We ran r2SCAN, from the Fermi surface on V3C in I-4 and found that its mean plasma frequency is 2.01 eV.